Computed values

When interstitial I (I_{i}) diffusion in TiSi (No. 62) (at rest I takes a site of Si and pushes that atom out, at the highest saddle for diffusion along [100], I next to 6 Ti and 3 Si, host Si/Ti displaced off the lattice sites) is calculated with r2SCAN meta-GGA, the nearest I–Ti separation is 2.49 angstrom, the nearest I–Si separation is 2.84 angstrom, the distance from I to the nearest ideal Si lattice site (vacant) is 0.43 angstrom and the separation between the iodine atom and the closest vacant titanium lattice site is 3.1 angstrom.